First-principles data

Q: What does r2SCAN meta-GGA give for Hf3CP2 (space group P-3m1)?
A: The L* value is 65, the a* coordinate in CIELAB color space is 3, the b* coordinate in CIELAB colour space is -3 and the C* (CIELAB color) is 4.

Q: What does r2SCAN meta-GGA give for Ti4C2ON (space group R-3m)?
A: The L* value is 59, the a* coordinate in CIELAB color space is 12, the b* coordinate in CIELAB colour space is -3 and the C* (CIELAB color) is 13.

Task: estimate the r2SCAN meta-GGA result for Ce3Ir2B2N3 (space group I4/mmm).
Answer: L* value 68, a* coordinate in CIELAB color space 3, b* coordinate in CIELAB colour space -2 and C* (CIELAB color) 3

Task: estimate the r2SCAN meta-GGA result for PaCoP (space group P-3m1).
Answer: L* value 78, a* coordinate in CIELAB color space -1, b* coordinate in CIELAB colour space 2 and C* (CIELAB color) 2

Q: What does r2SCAN meta-GGA give for TiRu3P2 (space group Pmc21)?
A: The L* value is 81, the a* coordinate in CIELAB color space is 0.00, the b* coordinate in CIELAB colour space is 3 and the C* (CIELAB color) is 3.

Task: estimate the r2SCAN meta-GGA result for Ba2MgAg3Ga4 (space group P-4m2).
Answer: L* value 84, a* coordinate in CIELAB color space -4, b* coordinate in CIELAB colour space 13 and C* (CIELAB color) 14

Task: estimate the r2SCAN meta-GGA result for CaNiSi2 (space group Cmcm).
Answer: L* value 69, a* coordinate in CIELAB color space 2, b* coordinate in CIELAB colour space 3 and C* (CIELAB color) 3

Q: What does r2SCAN meta-GGA give for CaMg2Cu2Si2 (space group R-3m)?
A: The L* value is 72, the a* coordinate in CIELAB color space is 3, the b* coordinate in CIELAB colour space is -11 and the C* (CIELAB color) is 12.

Task: estimate the r2SCAN meta-GGA result for Mg5In3 (space group Fmmm).
Answer: L* value 94, a* coordinate in CIELAB color space -2, b* coordinate in CIELAB colour space 1 and C* (CIELAB color) 2

Task: estimate the r2SCAN meta-GGA result for Zr3SbN (space group Cmcm).
Answer: L* value 77, a* coordinate in CIELAB color space 0.00, b* coordinate in CIELAB colour space 8 and C* (CIELAB color) 8

Task: estimate the r2SCAN meta-GGA result for Ba2AgZn4Ge3 (space group P-4m2).
Answer: L* value 79, a* coordinate in CIELAB color space -2, b* coordinate in CIELAB colour space 1 and C* (CIELAB color) 2

Q: What does r2SCAN meta-GGA give for Mg2Ni3Ge2 (space group R3m)?
A: The L* value is 72, the a* coordinate in CIELAB color space is 3, the b* coordinate in CIELAB colour space is 14 and the C* (CIELAB color) is 14.

Q: What does r2SCAN meta-GGA give for Ni5B2P (space group I4/mcm)?
A: The L* value is 76, the a* coordinate in CIELAB color space is 1, the b* coordinate in CIELAB colour space is 9 and the C* (CIELAB color) is 9.

Q: What does r2SCAN meta-GGA give for TmZnSn2 (space group P4/nmm)?
A: The L* value is 80, the a* coordinate in CIELAB color space is -1, the b* coordinate in CIELAB colour space is -3 and the C* (CIELAB color) is 3.

Task: estimate the r2SCAN meta-GGA result for Ba2Au15In2 (space group R-3m).
Answer: L* value 82, a* coordinate in CIELAB color space 5, b* coordinate in CIELAB colour space 11 and C* (CIELAB color) 12

Q: What does r2SCAN+rVV10 give for Ba5AcS6 (space group C2/m)?
A: The L* value is 38, the a* coordinate in CIELAB color space is -2, the b* coordinate in CIELAB colour space is -9 and the C* (CIELAB color) is 9.